B4AlPSb4 (No. 160)
functional: BLYP
remark: doubtful: it includes the strain energy of another functional's geometry
formation enthalpy: 0.3 eV atom⁻¹

BaPt3Cu2 (No. 191)
functional: OFR2
formation enthalpy: -0.5 eV atom⁻¹